Computed values

1. HfZrTiN3 (P3m1), (11-20) surface, 7.8 Å film: DFT (r2SCAN) electronic density of states near the Fermi level (within about 0.2 eV) 0.481 states/eV per atom
2. rock-salt HfC (Fm-3m), (110) surface, 8.1 Å film: DFT (PBE) electronic density of states near the Fermi level (within about 0.2 eV) 0.416 states/eV per atom
3. PtAuSn<sub>8</sub>, slab model of the (010) surface, ≈12-Å-thick layer with the outermost Sn substituted by Ga, indices in the ordered crystal's lattice basis: DFT (PBE) (remark: doubtful) electronic density of states near the Fermi level (within about 0.2 eV) 0.457 states/eV per atom
4. WMo<sub>4</sub> (Fmmm): DFT (PBEsol) electronic density of states near the Fermi level (within about 0.2 eV) 0.591 states/eV per atom
5. TiWNi<sub>2</sub> (P4/mmm), (110) surface, slab thickness = 3.7 Å: DFT (PBE) electronic density of states near the Fermi level (within about 0.2 eV) 1.120 states/eV per atom, largest on-site spin moment 0.001 Bohr magnetons
6. La<sub>2</sub>CoNi (R3m): DFT (PBEsol) electronic density of states near the Fermi level (within about 0.2 eV) 1.257 states/eV per atom, average Fermi velocity 2.058 10⁵ m/s
7. PtCoO<sub>2</sub> delafossite, (11-20) surface, slab thickness = 5.6 Å: DFT (PBE) electronic density of states near the Fermi level (within about 0.2 eV) 0.605 states/eV per atom
8. epsilon-TiH2 (I4/mmm), (101) surface, 10.2 Å film: LDA (VWN) electronic density of states near the Fermi level (within about 0.2 eV) 0.596 states/eV per atom
9. CoNiSi<sub>4</sub> (P4/mmm): PBE+rVV10L electronic density of states near the Fermi level (within about 0.2 eV) 0.185 states/eV per atom
10. PtPdGeSi (Pmn2<sub>1</sub>), (100) surface, slab thickness = 7.1 Å: DFT (PBE) electronic density of states near the Fermi level (within about 0.2 eV) 0.388 states/eV per atom
11. fcc Pt: DFT (PBE) electronic density of states near the Fermi level (within about 0.2 eV) 1.882 states/eV per atom, average Fermi velocity 4.090 10⁵ m/s
12. Ge<sub>2</sub>Si<sub>3</sub>C<sub>3</sub>Sn<sub>2</sub> (R3m): DFT (PBE) electronic density of states near the Fermi level (within about 0.2 eV) 0.117 states/eV per atom
13. HfTaSi<sub>2</sub> (R-3m), (11-20) surface, slab thickness = 3.7 Å: DFT (PBEsol) electronic density of states near the Fermi level (within about 0.2 eV) 0.529 states/eV per atom
14. Sc, (111) film, about 8 Å thick, with Zr for the outermost Sc: DFT (LDA) electronic density of states near the Fermi level (within about 0.2 eV) 2.162 states/eV per atom
15. CoFe (R-3m), (11-20) surface, slab thickness = 5.1 Å: DFT (PBE) electronic density of states near the Fermi level (within about 0.2 eV) 1.186 states/eV per atom, DOS spin polarization near E<sub>F</sub> -69.71 %, largest on-site spin moment 2.924 Bohr magnetons
16. osbornite (TiN), (001) surface, slab thickness = 8.4 Å: DFT (PBEsol) electronic density of states near the Fermi level (within about 0.2 eV) 0.513 states/eV per atom
17. B<sub>2</sub>CTe (R3m): rev-vdW-DF2 electronic density of states near the Fermi level (within about 0.2 eV) 0.209 states/eV per atom, average Fermi velocity 8.258 10⁵ m/s
18. Si<sub>3</sub>CGe<sub>2</sub> (I-4m2), (100) surface, slab thickness = 7.2 Å: DFT (PBEsol) electronic density of states near the Fermi level (within about 0.2 eV) 0.245 states/eV per atom
19. TiVSi<sub>4</sub> (Amm2), (010) surface, slab thickness = 5.2 Å: BLYP electronic density of states near the Fermi level (within about 0.2 eV) 0.751 states/eV per atom
20. Heusler Co<sub>2</sub>MnGa, (110) surface, slab thickness = 6.0 Å: DFT (PBEsol) electronic density of states near the Fermi level (within about 0.2 eV) 0.984 states/eV per atom, DOS spin polarization near E<sub>F</sub> -2.06 %, largest on-site spin moment 3.056 Bohr magnetons
21. LaMn<sub>2</sub>Ge<sub>2</sub> (I4/mmm), (101) surface, slab thickness = 11.3 Å: DFT (PBE) electronic density of states near the Fermi level (within about 0.2 eV) 0.729 states/eV per atom, DOS spin polarization near E<sub>F</sub> -24.04 %, largest on-site spin moment 3.260 Bohr magnetons
22. alpha-Zr (P6<sub>3</sub>/mmc): DFT (LDA) electronic density of states near the Fermi level (within about 0.2 eV) 1.034 states/eV per atom, average Fermi velocity 3.005 10⁵ m/s
23. Pt2Mo-type VNi2 (Immm), (001) surface, 14.8 Å film: DFT (PBEsol) electronic density of states near the Fermi level (within about 0.2 eV) 1.046 states/eV per atom
24. In<sub>6</sub>PSb<sub>5</sub> (P-3m1), (10-10) surface, slab thickness = 3.7 Å: DFT (PBE) (remark: doubtful) electronic density of states near the Fermi level (within about 0.2 eV) 0.598 states/eV per atom
25. LaIrP (I4<sub>1</sub>md), (110) surface, slab thickness = 4.4 Å: DFT (r2SCAN) electronic density of states near the Fermi level (within about 0.2 eV) 0.567 states/eV per atom
26. Hf<sub>2</sub>Ti<sub>3</sub>N<sub>5</sub> (Immm): DFT (PBE) electronic density of states near the Fermi level (within about 0.2 eV) 0.358 states/eV per atom
27. Heusler LiAg<sub>2</sub>Sn, (110) surface, slab thickness = 6.9 Å: PBE+D2 electronic density of states near the Fermi level (within about 0.2 eV) 0.396 states/eV per atom
28. Ru2P (Fm-3m), (111) surface, 12.7 Å film: DFT (PBEsol) electronic density of states near the Fermi level (within about 0.2 eV) 1.274 states/eV per atom
29. PtGa, slab model of the (110) surface, about 10 Å thick, with aluminum in place of the outermost gallium: DFT (PBE) electronic density of states near the Fermi level (within about 0.2 eV) 0.376 states/eV per atom
30. TiPdSi2 (Pmc21): DFT (PBE) electronic density of states near the Fermi level (within about 0.2 eV) 0.428 states/eV per atom
31. AuCu<sub>3</sub>Sn<sub>4</sub> (P-3m1), (10-10) surface, slab thickness = 3.6 Å: DFT (PBEsol) electronic density of states near the Fermi level (within about 0.2 eV) 0.441 states/eV per atom
32. Ag (R-3m), (0001) surface, slab thickness = 7.0 Å: revPBE (remark: doubtful) electronic density of states near the Fermi level (within about 0.2 eV) 0.303 states/eV per atom